First-principles data

r2SCAN meta-GGA gives the P-4m2 phase of Si3Ge with boron substituted for 0.521% of its silicon atoms (1.9×10²⁰ dopants per cm³) (ordered alloy, periodic array of neutral dopants, site beside 4 Si, at the undoped r2SCAN lattice, site symmetry -42m) (remark: not checked against measurements; another form is close in energy, and other methods may prefer it) a (Δa/a)/N_dopant of -6.22 Å3 and a calculated ΔE_g from dopant-induced strain only of -0.009 eV.